{"formula": "fluorite-type UN₂", "xc": "DFT-LDA", "TDDFT absorption depth at 30.4 nm [nm]": 13.2, "TDDFT absorption depth at 58.4 nm [nm]": 6.3, "reflectivity at 30.4 nm (TDDFT) [%]": 4.01, "reflectivity at 58.4 nm (TDDFT) [%]": 14.3}
{"formula": "Cs₂GeCl₆", "sg": "Fm-3m", "xc": "DFT-LDA", "TDDFT absorption depth at 30.4 nm [nm]": 150.2, "TDDFT absorption depth at 58.4 nm [nm]": 10.5, "reflectivity at 30.4 nm (TDDFT) [%]": 0.38, "reflectivity at 58.4 nm (TDDFT) [%]": 12.6, "ratio of the absorption depth at 30.4 nm to that at 58.4 nm": 14.4}
{"formula": "cristobalite-type BAsO4", "sg": "I-4", "xc": "r²SCAN", "TDDFT absorption depth at 30.4 nm [nm]": 22.0, "TDDFT absorption depth at 58.4 nm [nm]": 7.6, "reflectivity at 30.4 nm (TDDFT) [%]": 0.87, "reflectivity at 58.4 nm (TDDFT) [%]": 10.3}
{"formula": "Re₃BeAlSi₄", "sg": "Cm", "xc": "DFT-LDA", "TDDFT absorption depth at 30.4 nm [nm]": 72.3, "TDDFT absorption depth at 58.4 nm [nm]": 11.1, "reflectivity at 30.4 nm (TDDFT) [%]": 0.35, "reflectivity at 58.4 nm (TDDFT) [%]": 41.5}
{"formula": "MAX-phase Cr₂AlC", "xc": "DFT-LDA", "TDDFT absorption depth at 30.4 nm [nm]": 36.7, "TDDFT absorption depth at 58.4 nm [nm]": 10.3, "reflectivity at 30.4 nm (TDDFT) [%]": 0.34, "reflectivity at 58.4 nm (TDDFT) [%]": 15.0}
{"formula": "Cs2KAlBr6", "sg": "Fm-3m", "xc": "DFT-LDA", "TDDFT absorption depth at 30.4 nm [nm]": 82.9, "TDDFT absorption depth at 58.4 nm [nm]": 15.2, "reflectivity at 30.4 nm (TDDFT) [%]": 0.44, "reflectivity at 58.4 nm (TDDFT) [%]": 4.8, "ratio of the absorption depth at 30.4 nm to that at 58.4 nm": 5.5}
{"formula": "BeS2", "sg": "I-42d", "xc": "DFT-LDA", "TDDFT absorption depth at 30.4 nm [nm]": 259.2, "TDDFT absorption depth at 58.4 nm [nm]": 15.5, "reflectivity at 30.4 nm (TDDFT) [%]": 0.33, "reflectivity at 58.4 nm (TDDFT) [%]": 14.4, "ratio of the absorption depth at 30.4 nm to that at 58.4 nm": 16.7}
{"formula": "URh2B2C", "sg": "I4/mmm", "xc": "DFT-LDA", "TDDFT absorption depth at 30.4 nm [nm]": 15.8, "TDDFT absorption depth at 58.4 nm [nm]": 6.2, "reflectivity at 30.4 nm (TDDFT) [%]": 2.07, "reflectivity at 58.4 nm (TDDFT) [%]": 16.6}
{"formula": "VBe4C3", "sg": "R-3m", "xc": "DFT-LDA", "TDDFT absorption depth at 30.4 nm [nm]": 29.1, "TDDFT absorption depth at 58.4 nm [nm]": 8.2, "reflectivity at 30.4 nm (TDDFT) [%]": 0.59, "reflectivity at 58.4 nm (TDDFT) [%]": 30.1}
{"formula": "Li₂ThCl₆", "sg": "P312", "xc": "DFT-LDA", "TDDFT absorption depth at 30.4 nm [nm]": 103.8, "TDDFT absorption depth at 58.4 nm [nm]": 11.1, "reflectivity at 30.4 nm (TDDFT) [%]": 0.42, "reflectivity at 58.4 nm (TDDFT) [%]": 6.5, "ratio of the absorption depth at 30.4 nm to that at 58.4 nm": 9.4}
{"formula": "RbEuS₂", "sg": "R-3m", "xc": "DFT-LDA", "TDDFT absorption depth at 30.4 nm [nm]": 38.7, "TDDFT absorption depth at 58.4 nm [nm]": 14.3, "reflectivity at 30.4 nm (TDDFT) [%]": 0.57, "reflectivity at 58.4 nm (TDDFT) [%]": 3.5, "ratio of the absorption depth at 30.4 nm to that at 58.4 nm": 2.7}
{"formula": "BaHCl", "sg": "P4/nmm", "xc": "DFT-LDA", "TDDFT absorption depth at 30.4 nm [nm]": 88.1, "TDDFT absorption depth at 58.4 nm [nm]": 6.7, "reflectivity at 30.4 nm (TDDFT) [%]": 0.56, "reflectivity at 58.4 nm (TDDFT) [%]": 15.2, "ratio of the absorption depth at 30.4 nm to that at 58.4 nm": 13.1}
{"formula": "Ba2N", "sg": "P-31m", "xc": "DFT-LDA", "TDDFT absorption depth at 30.4 nm [nm]": 50.4, "TDDFT absorption depth at 58.4 nm [nm]": 8.0, "reflectivity at 30.4 nm (TDDFT) [%]": 0.72, "reflectivity at 58.4 nm (TDDFT) [%]": 7.3}
{"formula": "Cs₂LiAlCl₆", "sg": "Fm-3m", "xc": "DFT-LDA", "TDDFT absorption depth at 30.4 nm [nm]": 170.2, "TDDFT absorption depth at 58.4 nm [nm]": 9.5, "reflectivity at 30.4 nm (TDDFT) [%]": 0.43, "reflectivity at 58.4 nm (TDDFT) [%]": 14.8, "ratio of the absorption depth at 30.4 nm to that at 58.4 nm": 18.0}
{"formula": "Li₄P₂S₆", "sg": "P-31m", "xc": "DFT-LDA", "TDDFT absorption depth at 30.4 nm [nm]": 368.9, "TDDFT absorption depth at 58.4 nm [nm]": 19.9, "reflectivity at 30.4 nm (TDDFT) [%]": 0.21, "reflectivity at 58.4 nm (TDDFT) [%]": 9.1, "ratio of the absorption depth at 30.4 nm to that at 58.4 nm": 18.5}